lanthanum bismuth telluride (La3Bi2Te) (Immm, No. 71), (010) facet / r2SCAN+rVV10 / work function 3.09 eV
Rb2Au12Sn7 (P-3) / r2SCAN / calculated band gap 0.00 eV
Na-Au-Pb compound Na3Au2Pb (Fmm2, No. 42), (111) facet / r2SCAN / surface energy 0.41 J/m²
palladium antimonide (Pd20Sb7) (R-3, No. 148) / r2SCAN+rVV10 / net moment 0.00 μB per atom
palladium copper germanide (Pd4Cu5Ge) (P-1, No. 2) / r2SCAN / calculated band gap 0.00 eV
GeNiSb (Pbca, No. 61), (010) facet / r2SCAN / adsorption energy of whole H2O in r2SCAN -0.21 eV
hafnium copper arsenide (Hf2CuAs) (P2_1/m, No. 11), (012) facet / r2SCAN+rVV10 / work function 4.03 eV
barium ruthenium oxide (Ba3RuO7) (P4/mbm, No. 127) / HSE06 / calculated band gap 0.38 eV
stannite Cu2HgSe4Sn, (102) facet / r2SCAN (remark: on (102), O next to Sn, H to Se) / barrier to splitting adsorbed H2O in r2SCAN 0.77 eV / transition-state energy for splitting H2O in r2SCAN -0.016 eV / energy of H2O's fragments side by side in r2SCAN -0.15 eV
BiSb7Te12 (C2/m), Cu on Sb's site / the study of a defect (r2SCAN+rVV10, against HSE06's band edges) / defect's formation energy in mid-gap, under the growth that favours it -0.14 eV
F2O2S (P4_12_12, No. 92) / r2SCAN+rVV10 / density 2.39 g/cm³ / energy above competing phases -78 meV/atom / cohesive energy 3.78 eV/atom
YNbN2 (Pnma) / r2SCAN / volume 12.6 Å³ per atom
gadolinium indium oxide (Gd3InO) (Pm-3m, No. 221) / r2SCAN+rVV10 / volume 22.3 Å³ per atom
BaKPS4 (Pnma, No. 62) / an estimate of Ce³⁺'s light (r2SCAN+U ΔSCF and a learned potential's force constants) / estimated Stokes shift of Ce³⁺ 0.42 eV / estimated width of each of Ce³⁺'s two emission bands at 300 K 253 meV
Mg4Rh3Zn (I4/mmm), (112) surface / BEEF-vdW, on RPBE's structures / adsorption energy of OH by BEEF-vdW -1.47 eV / adsorption energy of Cl by BEEF-vdW -2.00 eV / adsorption energy of Cl less that of OH by BEEF-vdW -0.53 eV
Ba2Cu2Cd2S5 (C2/m), (001) surface / r2SCAN / ionization potential 4.95 eV